First-principles data

tetragonal TaMoO₄ (I4₁md, No. 109), temperature: 300, mass of: Ta, mass: 69.7 by Boltzmann equation in r2SCAN+U, with Ta's mass set to 69.7 (remark: without scattering by spins) -> b-axis κL at 300 K (r2SCAN+U, phonon BTE, one element's mass altered) 17.64 W/m·K, c-axis lattice thermal conductivity at 300 K from the Boltzmann transport equation in r2SCAN+U with the atomic mass of one element modified 22.98 W/m·K
tetragonal Cs₃Cu₂NbTe₄I₂ (I4̄2m, No. 121) by r2SCAN meta-GGA -> bulk modulus 10 GPa
WC-type osmium monoboride, without spin polarization by r2SCAN meta-GGA -> density 16.18 g/cm3, energy of cohesion 7.36 eV/atom, N(EF) 0.237 per eV per atom
hexagonal scandium monoselenide (P6₃/mmc, No. 194) by DFT (PBEsol) -> density 5.23 g/cm3, signed distance to the hull of all other phases (positive above) 25 meV atom⁻¹, N(EF) 0.63 per eV per atom